Calculated properties

amorphous GeSe2, reaction Ge-Se + HBr → Ge-Br + H-Se of one molecule with one Ge-Se bond, at the bond with the lowest transition state found by rev-vdW-DF2 on r2SCAN+rVV10 geometries (remark: barely checked against measurements; a learned potential made the glass; probably about 0.2 eV too low, to judge by coupled cluster on molecules) → Ea (from the molecule's lowest state next to the bond) 0.50 eV
Si(100)-(2×1), with one H on each dimer atom, reaction Si-H* + InMe2(dmp) → Si-InMe(dmp)* + CH4 (ligand exchange on a hydrogen-ended surface; dmp = 3-dimethylaminopropyl), 1.18 nm² cell by HSE06-D3(BJ)//r2SCAN+rVV10 (remark: not checked against measurements) → intrinsic activation energy (adsorbed state to transition state) 1.29 eV, transition state energy ETS referenced to the non-interacting reactants 0.61 eV, Ea,rev (from adsorbed products) 2.11 eV
β-phase ZrF4(100), ligand transfer F* + Al(C2H5)3 → C2H5* + AlF(C2H5)2, which hands C2H5 to a top Zr atom (originally bonded to 6 F), 1.54 nm² cell by RPBE//r2SCAN+rVV10 (remark: r2SCAN+rVV10 missed its lab check on barriers; a higher saddle may lie on the way; a lower path may exist) → barrier height measured from the adsorbed state 0.25 eV, apparent activation barrier relative to the separated reactants 1.05 eV, Ea,rev (from the adsorbed products) 0.66 eV
(0001) face of alpha-quartz SiO2 bearing 9.7 geminal silanols per square nanometer, etch step (*O)SiF3 + HF(g) + MeOH(g) → *OH + CH3OH(g) + SiF4(g) (HF breaking the last Si-O back bond, with MeOH as the proton's relay; once the site has reacted with 1 HF), 1.44 nm² cell by r2SCAN+rVV10 (remark: this method missed its lab check on barriers) → barrier height ΔE‡ above the adsorbed pre-reaction complex 1.02 eV, transition state energy ETS referenced to the free reactants -0.39 eV, reverse barrier height measured from the adsorbed product state 0.57 eV, overall activation energy (maximum energy rise from any state to any later state, desorption included) 1.21 eV
(0001) surface of InN, hydrogen-terminated away from the reaction site, reaction H2O(g) + CH3* → OH* + CH4(g) (exchange with a surface group; the molecule's H atom bonds to the surface group's C atom, and the rest of the molecule stays on the surface) at a surface In atom, H on three top atoms in four, a neighbouring In bears H, 1.30 nm² cell by rev-vdW-DF2//r2SCAN+rVV10 (remark: not checked against measurements) → ΔE‡ (from the adsorbed state) 0.72 eV, relative energy of the transition state (zero = separated reactants) -0.20 eV, activation energy of the reverse reaction starting from the adsorbed products 0.57 eV
β-Si3N4(0001) surface with 6.0 NH2/nm² and 6.0 NH/nm², reaction N-H* + ZrCp(NMe2)3 → N-Zr(NMe2)3* + CpH (first ligand exchange), 1.50 nm² cell by rev-vdW-DF2//r2SCAN+rVV10 (remark: r2SCAN+rVV10 missed its lab check on barriers; a higher saddle may lie on the way) → intrinsic activation energy (adsorbed state to transition state) 2.00 eV, transition state energy ETS referenced to the non-interacting reactants 1.31 eV, Ea,rev (from adsorbed products) 0.90 eV, overall activation energy (maximum energy increase from any state to any later state, including desorption) 2.00 eV
GaN (0001) face bearing H2O on one in four first-layer Ga atoms and OH on all the others, etch step *Ga + *OH + HF(g) + NH3(g) → *Ga-F + H2O(g) + NH3(g) (HF turning OH into H2O, with NH3 as the proton's relay), 1.05 nm² cell by r2SCAN+rVV10 (remark: not checked against measurements; a barrierless path may exist; a higher saddle may lie on the way; the polar slab has an unscreened field; the saddle covers only a later part of the step; the saddle may be that of another motion; the surface is metastable, as it has a lower form) → energy barrier referenced to an intermediate 0.37 eV, apparent activation barrier relative to the separated reactants -1.23 eV, overall energy barrier, desorption included (largest energy rise from any state to any later state) 1.44 eV
(100) facet of LiF, ligand transfer F* + Zn(acac)2 → acac* + ZnF(acac), which hands acac to a top Li atom (originally bonded to 5 F), 1.18 nm² cell by r2SCAN+rVV10 (remark: this method missed its lab check on barriers; a higher saddle may lie on the way; crowded by its periodic images; no saddle was found; the ligand ends on another atom) → barrier height measured from the adsorbed state 2.85 eV, overall energy barrier, desorption included (largest energy rise from any state to any later state) 2.85 eV
otherwise clean Ge0.875Sn0.125(001)-(2×1) strained to the Ge lattice constant (−1.9%), reaction Cl* + H* → HCl(g) (recombinative desorption) at neighbouring atoms of two dimers in one row (Ge-Cl and Ge-H), 2.56 nm² cell by HSE06-D3(BJ)//r2SCAN+rVV10 (remark: r2SCAN+rVV10 missed its lab check on barriers; a state with two lone dangling bonds may have a lower, spin-polarized form; one random arrangement of the alloy; the saddle may be that of another motion) → E_act 1.41 eV, overall activation energy, largest rise from any state to a later one, with desorption included 1.72 eV
Ge(001)-(2×1):H surface, apart from the reacting sites, reaction SiH2Cl* + H* → SiH2* + HCl(g) (elimination from an adsorbed fragment; the group's Cl leaves with the other site's H) at the two atoms of one dimer (Ge-SiH2Cl and Ge-H), 2.56 nm² cell by RPBE//r2SCAN+rVV10 (remark: not checked against measurements; a lower path may exist) → ΔE‡ (largest minimum-to-saddle-point energy rise) 2.46 eV
hydroxylated monoclinic HfO2(-111) with 2.3 terminal OH, 2.3 bridging OH and 2.3 H2O per nm², reaction O-H* + GaMe3 → O-GaMe2* + CH4 (first ligand exchange), 1.31 nm² cell by rev-vdW-DF2//r2SCAN+rVV10 (remark: r2SCAN+rVV10 missed its lab check on barriers; other bonds change too) → ΔE‡ (from the adsorbed state) 0.62 eV, overall activation energy, largest rise from any state to a later one, with desorption included 0.62 eV
(100) facet of HfF4, ligand transfer F* + BCl3 → Cl* + BFCl2, which hands Cl to a top Hf atom (originally bonded to 6 F; already with 2 Cl in place of as many F), 1.52 nm² cell by r2SCAN+rVV10 (remark: this method missed its lab check on barriers; other bonds change too) → barrier height measured from the adsorbed state 0.52 eV, apparent activation barrier relative to the separated reactants 0.20 eV, Ea,rev (from the adsorbed products) 0.69 eV, overall energy barrier, desorption included (largest energy rise from any state to any later state) 0.69 eV
otherwise clean Si0.5Ge0.5(001)-(2×1) strained to the Si lattice constant (−2.0%), reaction SiHCl2* → SiHCl* + Cl* (decomposition of an adsorbed fragment; the group's Cl moves to a surface Si atom that is three or more bonds from its site, and its Si atom bonds to a surface Si atom that is two bonds from its site) at the two atoms of one dimer (Si-SiHCl2 and Si-H), 2.36 nm² cell by HSE06-D3(BJ)//r2SCAN+rVV10 (remark: r2SCAN+rVV10 missed its lab check on barriers; a state with two lone dangling bonds may have a lower, spin-polarized form; one random arrangement of the alloy) → E_act 0.65 eV, reverse barrier height Eb,rev 1.11 eV
clean AlN(11-20) surface, reaction Ga(C2H5)3(g) → Ga(C2H5)2* + C2H5* (dissociative adsorption; Ga(C2H5)2 goes to the N atom and C2H5 to the Al atom) at two bonded surface atoms (bare Al and bare N), 1.07 nm² cell by RPBE//r2SCAN+rVV10 (remark: r2SCAN+rVV10 missed its lab check on barriers; a lower path may exist) → intrinsic activation energy (adsorbed state to transition state) 0.40 eV, transition state energy ETS referenced to the non-interacting reactants -0.18 eV, energy barrier in the reverse direction 0.09 eV
otherwise clean GaSb(110), reaction AsH3(g) + CH3* → AsH2* + CH4(g) (exchange with a surface group; the molecule's H atom bonds to the surface group's C atom, and the rest of the molecule stays on the surface) at a surface Ga atom, a neighbouring Sb bears H, 1.58 nm² cell by HSE06-D3(BJ)//r2SCAN+rVV10 (remark: not checked against measurements) → ΔE‡ (from the adsorbed state) 1.12 eV, relative energy of the transition state (zero = separated reactants) 0.22 eV, activation energy of the reverse reaction starting from the adsorbed products 1.55 eV
amorphous Ta2O5 with 4.7 OH/nm², reaction O-H* + O-Hf(NMe2)3* → (O)2Hf(NMe2)2* + HNMe2 (later ligand exchange; following O-H* + Hf(NMe2)4 → O-Hf(NMe2)3* + HNMe2; the grafted Hf is bonded to one O and one OH of the surface), 1.27 nm² cell by rev-vdW-DF2//r2SCAN+rVV10 (remark: r2SCAN+rVV10 missed its lab check on barriers; one patch of a glass that a learned potential made; the starting surface has a lower form) → Ea from the start of the path 0.74 eV, activation energy of the reverse reaction starting from the adsorbed products 1.20 eV
amorphous InGaZnO4 with 6.9 OH/nm², reaction O-Hf(C5H5)(NMe2)2* + H2O → O-Hf(C5H5)(NMe2)(OH)* + HNMe2 (co-reactant's ligand exchange; following O-H* + HfCp(NMe2)3 → O-Hf(C5H5)(NMe2)2* + HNMe2; the grafted Hf is bonded to two O of the surface), 1.16 nm² cell by r2SCAN+rVV10 (remark: this method missed its lab check on barriers; a higher saddle may lie on the way; a lower path may exist; one patch of a glass that a learned potential made; the saddle may be that of another motion) → ΔE‡ (from the adsorbed state) 0.76 eV, relative energy of the transition state (zero = separated reactants) -0.23 eV, activation energy of the reverse reaction starting from the adsorbed products 1.09 eV
m-WO3(001) (clean), reaction H2O → OH* + H* (dissociative adsorption), 1.08 nm² cell by RPBE//r2SCAN+rVV10 (remark: r2SCAN+rVV10 missed its lab check on barriers) → ΔE‡ (from the adsorbed state) 1.27 eV, relative energy of the transition state (zero = separated reactants) 0.89 eV, reverse barrier height Eb,rev -0.06 eV, ΔE‡_overall, largest rise from any state to a subsequent one 1.33 eV
amorphous BN with sp² bonding, reaction B-N + HCl → B-Cl + H-N of one molecule with one B-N bond, at the bond with the lowest transition state found by PBE0-D3(BJ) on r2SCAN+rVV10 geometries (remark: barely checked against measurements; the glass is a bond-switching model; probably about 0.2 eV too low, to judge by coupled cluster on molecules; the molecule may have easier ways to react) → Ea (from the molecule's lowest state next to the bond) 0.05 eV
hydroxylated β-Ga2O3(010) surface (5.8 terminal OH nm⁻², 5.8 bridging OH nm⁻²), reaction O-H* + Ga(iPr)3 → O-Ga(iPr)2* + C3H8 (first ligand exchange), 1.37 nm² cell by rev-vdW-DF2//r2SCAN+rVV10 (remark: r2SCAN+rVV10 missed its lab check on barriers) → ΔE‡ (from the adsorbed state) 0.84 eV, relative energy of the transition state (zero = separated reactants) -0.31 eV, activation energy of the reverse reaction starting from the adsorbed products 1.80 eV, overall activation energy, largest rise from any state to a later one, with desorption included 0.84 eV
amorphous Al2O3 (bare surface), etch step *AlCl2 + HCl(g) → *AlCl2-Cl + H (on 1 O) (HCl splitting its H-Cl bond; once the site has reacted with 2 HCl), at a site with one Al that starts bonded to O at 1.84, O at 1.87, O at 1.90, Cl at 2.12 and Cl at 2.39 Å, 1.11 nm² cell by HSE06-D3(BJ)//r2SCAN+rVV10 (remark: not checked against measurements; a barrierless path may exist; a higher saddle may lie on the way; a lower path may exist; one patch of a glass that a learned potential made) → barrier height ΔE‡ above the adsorbed pre-reaction complex 0.62 eV, transition state energy ETS referenced to the free reactants -0.10 eV, back-reaction barrier 0.64 eV
bare GaAs(110), reaction TiCl4 → TiCl3* + Cl* (dissociative adsorption), 1.35 nm² cell by HSE06-D3(BJ)//r2SCAN+rVV10 (remark: r2SCAN+rVV10 missed its lab check on barriers) → ΔE‡ (from the adsorbed state) 0.13 eV, relative energy of the transition state (zero = separated reactants) -1.12 eV, reverse barrier height Eb,rev 0.30 eV, ΔE‡_overall, largest rise from any state to a subsequent one 0.13 eV
(111) facet of CdF2, ligand transfer F* + TiCl4 → Cl* + TiFCl3, which hands Cl to a top Cd atom (originally bonded to 7 F), 1.50 nm² cell by RPBE//r2SCAN+rVV10 (remark: r2SCAN+rVV10 missed its lab check on barriers; a higher saddle may lie on the way) → barrier height measured from the adsorbed state 0.42 eV, apparent activation barrier relative to the separated reactants 0.56 eV, Ea,rev (from the adsorbed products) 1.10 eV
hydroxylated wurtzite ZnO(10-10), with 3.0 terminal OH, 3.0 bridging OH and 3.0 H2O per nm², reaction O-H* + MoO2Cl2 → O-MoO2Cl* + HCl (first ligand exchange), 1.34 nm² cell by RPBE//r2SCAN+rVV10 (remark: r2SCAN+rVV10 missed its lab check on barriers; other bonds change too) → intrinsic activation energy (adsorbed state to transition state) 0.61 eV, transition state energy ETS referenced to the non-interacting reactants 0.71 eV, reverse barrier (from the adsorbed state) 0.66 eV, overall activation energy (maximum energy increase from any state to any later state, including desorption) 0.71 eV
bare TiN(100) surface, reaction SiMe3(NHSiMe3) → SiMe3* + NHSiMe3* (dissociative adsorption), 1.16 nm² cell by r2SCAN+rVV10 (remark: this method missed its lab check on barriers; crowded by its periodic images; its electronic state is in doubt) → ΔE‡ (from the adsorbed state) 0.38 eV, relative energy of the transition state (zero = separated reactants) -0.62 eV, reverse barrier height Eb,rev 0.00 eV, ΔE‡_overall, largest rise from any state to a subsequent one 0.38 eV
bare Co(0001) surface, reaction WF6 → WF5* + F* (dissociative adsorption), 0.84 nm² cell by rev-vdW-DF2//r2SCAN+rVV10 (remark: r2SCAN+rVV10 missed its lab check on barriers; a higher saddle may lie on the way; the saddle covers only a later part of the step) → Ea from the start of the path 0.03 eV, relative energy of the transition state (zero = separated reactants) -0.14 eV, ΔE‡_overall, largest rise from any state to a subsequent one 0.03 eV
otherwise clean GaAs(110), reaction CH3* + H* → CH4(g) (recombinative desorption) at two bonded surface atoms (Ga-CH3 and N-H), 1.35 nm² cell by RPBE//r2SCAN+rVV10 (remark: r2SCAN+rVV10 missed its lab check on barriers) → E_act 2.01 eV, activation energy of the reverse reaction starting from the adsorbed products 1.48 eV
otherwise clean InAs(110), reaction Cl* + H* → HCl(g) (recombinative desorption) at two top atoms that face each other across a trough (In-Cl and As-H), 1.57 nm² cell by HSE06-D3(BJ)//r2SCAN+rVV10 (remark: r2SCAN+rVV10 missed its lab check on barriers) → E_act 0.51 eV, activation energy of the reverse reaction starting from the adsorbed products 0.03 eV, overall activation energy, largest rise from any state to a later one, with desorption included 1.06 eV
glassy La2Si2O7, reaction Si-O + H2 → Si-H + H-O of one molecule with one Si-O bond, at the bond with the lowest transition state found by r2SCAN+rVV10 (remark: barely checked against measurements; a learned potential made the glass; probably about 0.2 eV too low, to judge by coupled cluster on molecules; the search is unsure in glasses with a metal; the attacked bond doesn't fully break) → Ea (from the molecule's lowest state next to the bond) 1.30 eV
(01-12) facet of InF3, ligand transfer F* + SiHCl(CH3)2 → H* + SiFCl(CH3)2, which hands H to a top In atom (originally bonded to 6 F), 1.17 nm² cell by ωB97M-V//r2SCAN+rVV10 (remark: r2SCAN+rVV10 missed its lab check on barriers; other bonds change too) → energy barrier referenced to an intermediate 0.41 eV, apparent activation barrier relative to the separated reactants -0.17 eV, Ea,rev (from the adsorbed products) 0.88 eV, overall energy barrier, desorption included (largest energy rise from any state to any later state) 0.90 eV